DFT results

Magnesium replacing titanium (6-fold site) in cubic Ti₂Co (Fd3̄m) (1 out of 16) was studied in r2SCAN meta-GGA, where its density of states within about 0.4 eV of the Fermi level equals 1.098 states/eV per atom.

A15 Mo3Si (Pm-3n) was studied in r2SCAN+rVV10+SOC, where its density of states within about 0.4 eV of the Fermi level equals 0.437 states/eV per atom.

Within DFT-LDA, cubic Nb₃Mo (Fm3̄m) is found to have a density of states within about 0.4 eV of the Fermi level of 1.112 states/eV per atom.

Within r2SCAN meta-GGA, a neutral magnesium vacancy defect in trigonal CaMgCu (P31m) (27-atom supercell) is found to have a density of states within about 0.4 eV of the Fermi level of 0.560 states/eV per atom.

orthorhombic Ru₃CuAl₆ (Amm2) was studied in DFT (PBEsol), where its density of states within about 0.4 eV of the Fermi level equals 0.345 states/eV per atom.

Within SCAN, WPt5 (R32) is found to have a density of states within about 0.4 eV of the Fermi level of 0.843 states/eV per atom.

Within HSE06 hybrid DFT, orthorhombic Sn₂SbSe₄ (Fdd2) is found to have a density of states within about 0.4 eV of the Fermi level of 0.274 states/eV per atom.

Within HISS, barium replacing strontium in tetragonal SrY₃Zn₄ (P4/mmm) (1 out of 4) is found to have a density of states within about 0.4 eV of the Fermi level of 0.560 states/eV per atom.

Platinum replacing palladium in tetragonal Sr₂Pd₂Ag (P4/mbm) (1 out of 12) was studied in optB88-vdW, where its density of states within about 0.4 eV of the Fermi level equals 0.448 states/eV per atom.

Within GAM, In substituting for Mg (3-fold site) in Ba6Mg7 (R-3m) (1 in 14) is found to have a density of states within about 0.4 eV of the Fermi level of 1.015 states/eV per atom.

Within WC, tetragonal ScPd₅In₄ (P4/mmm) is found to have a density of states within about 0.4 eV of the Fermi level of 0.401 states/eV per atom.

A neutral bromine vacancy defect (site 1 of 2) in tetragonal Rb₂WClBr₅ (I4mm) (36-atom supercell) was studied in r2SCAN+SOC (remark: doubtful: a missing or small moment may come from starting with too little spin, or none), where its density of states within about 0.4 eV of the Fermi level equals 0.688 states/eV per atom.